MgZnO2 (Pmc21) with Mo on 6.25% of the Zn sites (1.3×10²¹ cm⁻³), ordered alloy, periodic array of neutral dopants, at the undoped r2SCAN lattice, site symmetry 1 by r²SCAN (remark: not checked against measurements; another form is close in energy, and other methods may prefer it) → mean nearest-neighbor distance of Mo 2.119 Å, shortest nearest-neighbor distance of Mo 2.014 Å, longest nearest-neighbor distance of Mo 2.291 Å, displacement of Mo from the lattice site 0.35 Å, magnetic moment per dopant 3.93 μB, mean nearest-neighbor distance of the replaced atom in the undoped host 1.982 Å